Simulation summary

Ag6ZnSi (space group Pmm2), (001)-plane biaxial strain: +2.25%
functional: WC
average DOS within approximately ±0.2 eV of the Fermi level: 0.244 states/eV per atom
strain energy: 8.296 meV atom⁻¹
mean in-plane stress σ∥ (positive = tensile): 3.343 GPa